PBE+D4 gives CdHgSTe (space group Pmm2) a G_Hill of 11.00 GPa, an aggregate Young's modulus Y (VRH) of 30.61 GPa, a ν (Hill average) of 0.392, a polycrystalline longitudinal elastic wave velocity vl of 3.089 km/s, a shear sound speed (polycrystalline) of 1.303 km/s and a Debye temperature from elastic constants of 140.7 K.
MACE-MPA-0 (machine-learned potential) predicts that Au₂PtSnO₄ (space group P3̄m1) has a G_Hill of 16.29 GPa, an aggregate Young's modulus Y (VRH) of 46.45 GPa, a single-crystal elastic constant C11 of 119.4 GPa, a single-crystal elastic constant C12 of 90.86 GPa, a single-crystal elastic constant C13 of 88.60 GPa and a single-crystal elastic constant C33 of 176.0 GPa.
GFN1-xTB (tight binding) predicts that GaAl5P5N (space group Cm) has a G_Hill of 37.40 GPa and an aggregate Young's modulus Y (VRH) of 95.43 GPa.
PET-OMAD-S (machine-learned potential) predicts that K₂AgInCl₆ (space group Fm3̄m) has a G_Hill of 9.57 GPa, an aggregate Young's modulus Y (VRH) of 26.10 GPa, a single-crystal elastic constant C11 of 52.89 GPa, a single-crystal elastic constant C12 of 21.22 GPa, a single-crystal elastic constant C44 of 6.75 GPa and a ν (Hill average) of 0.363.
DFT (PBEsol) predicts that MgAl2ZrO6 (space group P4/mmm) has a G_Hill of 121.9 GPa, an aggregate Young's modulus Y (VRH) of 306.9 GPa, a single-crystal elastic constant C11 of 423.0 GPa, a single-crystal elastic constant C12 of 105.6 GPa and a single-crystal elastic constant C13 of 118.4 GPa.
PET-OMat-S (machine-learned potential) predicts that In₂Au₃Sn₂ (space group C2/m) (remark: doubtful: it relaxed to a cell whose proportions differ from the given one's by over 8%) has a G_Hill of 6.55 GPa, an aggregate Young's modulus Y (VRH) of 18.85 GPa, a ν (Hill average) of 0.438, a polycrystalline longitudinal elastic wave velocity vl of 2.416 km/s, a shear sound speed (polycrystalline) of 0.803 km/s and a Debye temperature from elastic constants of 93.40 K.
PET-MAD-S 1.6 (machine-learned potential) predicts that InAl₂P₃ (space group P3m1) has a G_Hill of 39.50 GPa, an aggregate Young's modulus Y (VRH) of 100.7 GPa, a single-crystal elastic constant C11 of 134.5 GPa, a single-crystal elastic constant C12 of 47.99 GPa, a single-crystal elastic constant C13 of 38.94 GPa and a single-crystal elastic constant C33 of 148.2 GPa.
PET-OMat-S (machine-learned potential) predicts that CuCoNi₂Al₄ (space group Pmmm) has a G_Hill of 66.97 GPa and an aggregate Young's modulus Y (VRH) of 174.8 GPa.